CoPtRu2Si5 in P3m1, on the lattice of CoPtNi2Si5 by r²SCAN+rVV10 => calculated E$_{gap}$ 0.0 eV
La$_{2}$PdMgSb$_{2}$O$_{2}$ in P$\bar{4}$m2 by PBEsol+DMFT => highest long-lived on-site d-electron moment in the paramagnetic (PM) phase 0.022 Bohr magnetons, max. instantaneous d moment 0.636 Bohr magnetons, mass enhancement factor 1.011
Cd$_{2}$SeTe in P4/nmm, -1.5% uniaxial strain along [100] by r²SCAN => lattice parameter c 11.86 angstrom, ρ 6.992 g/cm^3, mean NN distance 2.831 angstrom, minimum first-shell coordination distance d$_{min}$ of Cd 2.774 angstrom, d$_{max}$ from Cd to its first coordination shell 3.242 angstrom, mean transverse strain ε$_{trans}$ 0.495 %
AgCu$_{2}$S$_{2}$O$_{10}$ in C2/m, at 5 GPa by r²SCAN (remark: doubtful: a label or description may not fit the structure that was computed) => volume 11 Å^3/atom